Calculated properties

crystal, symmetry, case, method, calculated Eg [eV], observed
cubic BaTiO3, Pm-3m, +1.5% uniaxial strain along [001], GGA-PBEsol, 1.7, "unstrained BaTiO3 (Pm-3m): band gap 3.41 eV (thermal gap from high-temperature equilibrium conductivity (above 600 C), conductivity minimum vs PO2)"
AlCuAgPt, Pmmm, -, WC, 0.0, -
HfFe2PbO6, R32, -, r²SCAN, 0.3, -
YTaO4, P21, -, HSE, 4.7, YTaO4 (phase not stated): optical gap 5.0 eV (luminescence excitation spectrum)